boron subphosphide (B6P) (space group R-3m, #166), at 1.5 GPa | PBE | a 5.979 angstrom | unit cell dimension c 11.82 angstrom | ρ_calc 2.610 g/cm3 | mean nearest-neighbour distance 1.764 angstrom | shortest B–X distance (X in the first shell) 1.734 angstrom | longest B bond length in the first coordination shell 1.912 angstrom [experiment: B6P (boron carbide type, R-3m) at ambient pressure: density = 2.597 g/cm³ (300 K, X-ray); B6P (rhombohedral, R-3m) at ambient pressure: a = 5.984, c = 11.85 Å]
MgCdZnO3 (space group P21, #4), ε_biax = -1.5% in the (001) plane | r2SCAN | a 3.314 angstrom | unit cell dimension b 5.304 angstrom | unit cell dimension c 9.019 angstrom | ρ_calc 5.329 g/cm3 | mean nearest-neighbour distance 1.997 angstrom | shortest Mg–X distance (X in the first shell) 1.937 angstrom
Na4CuNiF8 (space group I4/mcm, #140) | PBE+U | a 5.674 angstrom | unit cell dimension c 23.45 angstrom
Si3GeSn2 (space group Imm2) | r2SCAN | a 4.137 angstrom | unit cell dimension b 12.42 angstrom | unit cell dimension c 5.866 angstrom | ρ_calc 4.345 g/cm3 | mean nearest-neighbour distance 2.474 angstrom